Simulation summary

IrMgPtSc (F-43m, No. 216) was studied in LDA (remark: doubtful), where its electronic density of states near the Fermi level (within about 0.2 eV) equals 0.316 states/eV per atom.

Within r²SCAN, Ge₃SiSr (I4mm, No. 107) is found to have an ab-plane electron-phonon resistivity at 300 K of 13.97 uOhm cm, a c-axis electron-phonon resistivity at 300 K of 175.7 uOhm cm, a λe-ph of 0.884 and an electronic mean free path at T = 300 K of 5.873 nm.